At the PBEsol ΔSCF on r2SCAN+rVV10 geometries level, a surface W atom (bonded to H and 10 W; level with the adsorbate-free surface's top heavy atom) beside intact adsorbed SiMe3(NHSiMe3) on pristine W(110) (coverage 0.88 × 10¹⁴ cm⁻²) (remark: its lab check passed, but had no case like this; at best metastable, as a reacted form is lower) shows a W 4f7/2 core-level binding energy (CLBE, Fermi-level reference, aligned to one measured peak) of 31.18 eV and a W 4f7/2 chemical shift referenced to the substrate's own W 4f7/2 line of -0.21 eV.